r2SCAN+rVV10 gives Ti6 cluster on Ag(111) (lowest flat-lying form) a shortest Ti-Ti distance within the cluster of 2.45 Å, a shortest distance to a surface Ag atom of 2.67 Å, a net Bader charge on the cluster of 2.97 e, a net Hirshfeld spin moment on the cluster of 4.8 μB and an adhesion energy against the free cluster frozen in this shape (positive if bound) of 10.14 eV.

r2SCAN+rVV10 predicts that Ti_3 on clean monoclinic HfO2(-111) (lowest heaped or upright form) has a shortest Ti-Ti distance within the cluster of 2.57 Å, a shortest distance to a surface O atom of 1.94 Å, a net Bader charge on the cluster of 1.00 e, a net Hirshfeld spin moment on the cluster of 2.4 μB and an adhesion energy against the free cluster frozen in this shape (positive if bound) of 5.65 eV.